DFT (PBEsol) gives hexagonal Al3 As2 P1 [P6_3mc] a lowest optical phonon at the zone centre (negative if imaginary) of 44.80 cm⁻¹.

MACE-MPA-0 (machine-learned potential) gives MgBeZn2Te4 [P3m1] a lowest optical phonon at the zone centre (negative if imaginary) of 32.90 cm⁻¹.

PET-OMat-S (machine-learned potential) gives HfZr2Ti2N5 [Immm] a lowest optical phonon at the zone centre (negative if imaginary) of 118.8 cm⁻¹.

EAM (force field) predicts that Ag2CuAl4 [Imm2] has a lowest optical phonon at the zone centre (negative if imaginary) of 48.86 cm⁻¹.

DFT (PBEsol) gives tetragonal Au1 Ru1 Ti2 [P4/mmm] a lowest optical phonon at the zone centre (negative if imaginary) of 86.19 cm⁻¹.

DFT (PBEsol) gives tetragonal Rh1 Ta8 [I4/mmm] a lowest optical phonon at the zone centre (negative if imaginary) of 92.97 cm⁻¹.

SevenNet-0 (machine-learned potential) gives monoclinic Cu3 La2 O6 Y1 [C2/m] a lowest optical phonon at the zone centre (negative if imaginary) of 65.59 cm⁻¹.

DFT (PBEsol) predicts that hexagonal Nb1 Si1 Ti1 [P-62m] has a lowest optical phonon at the zone centre (negative if imaginary) of 148.6 cm⁻¹.

DFT (PBEsol) gives rhombohedral Hf2 N1 Zn1 [R-3m] a lowest optical phonon at the zone centre (negative if imaginary) of 115.2 cm⁻¹.

SevenNet-0 (machine-learned potential) predicts that tetragonal C1 Hf4 N3 [P4/mmm] has a lowest optical phonon at the zone centre (negative if imaginary) of 69.35 cm⁻¹.

PET-OMAD-S (machine-learned potential) gives orthorhombic Bi1 La1 Te1 [Pnma] a lowest optical phonon at the zone centre (negative if imaginary) of 36.16 cm⁻¹.

DFT (PBEsol) predicts that hexagonal Ge2 Pd1 Y3 Zn3 [P-62m] has a lowest optical phonon at the zone centre (negative if imaginary) of 99.09 cm⁻¹.

DFT-LDA gives cubic Mo1 Nb2 Ti1 [F-43m] a lowest optical phonon at the zone centre (negative if imaginary) of 157.9 cm⁻¹.

DFT (PBEsol) predicts that tetragonal Ge1 Ir2 La1 Si1 [I4mm] has a lowest optical phonon at the zone centre (negative if imaginary) of 109.7 cm⁻¹.

DFT (PBEsol) gives cubic Au2 Ga1 Mn1 [Fm-3m] a lowest optical phonon at the zone centre (negative if imaginary) of 84.16 cm⁻¹.

DFT (PBEsol) predicts that orthorhombic ordered InSe0.5S0.5 [Pmn2_1] (remark: doubtful: it relaxed to a cell whose proportions differ from the given one's by over 8%) has a lowest optical phonon at the zone centre (negative if imaginary) of 37.93 cm⁻¹.